Computed values

[ωB97M-V//ωB97X-D3(BJ)] gaseous AlMe2(AsH3)⁺, cation of: (arsine)dimethylaluminium: ground state multiplicity M = 1
[ωB97X-D3(BJ)] the transition state of the gas-phase protolysis MoO2F2 + HCl → MoO2ClF + HF, singlet path: breaking Mo–F bond length = 2.04 angstrom, bond order (Mayer) of the Mo–F bond undergoing cleavage = 0.47, breaking H–Cl bond length = 1.45 angstrom, bond order (Mayer) of the H–Cl bond undergoing cleavage = 0.61, incipient Mo–Cl bond distance = 2.60 angstrom, forming-bond Mo-Cl Mayer BO = 0.53
[RPBE] interfacial C in the Rh(111)/N-TaN(0001) coincidence interface (N-terminated TaN, WC structure type), area per solute 1.00 nm², supercell with 16:13 surface cells, rotation angle 13.9°, in-plane strains in TaN of 1.5% and 1.5% (remark: the same calculation in r2SCAN missed its lab check; an idealized interface, with no sites tried inside the TaN; the fracture surfaces are metastable): ΔW_sep per solute atom (Rice-Wang), solute on the TaN fracture surface, negative for embrittlement = 0.91 eV
[RPBE on rescaled rev-vdW-DF2 geometries] subsurface interstitial F under the Al/Sc-terminated Al3Sc(111) surface, the most weakly bound atom of an adsorbed layer of 10.3 F atoms/nm² (9 per cell), with the others left on the surface, most stable site up to 2.15 Å deep (remark: the same calculation in rev-vdW-DF2 missed its lab check on pure metals; reference state: metastable, as a structure with a displaced host atom lies lower): energy relative to the adsorbed state F* = 1.28 eV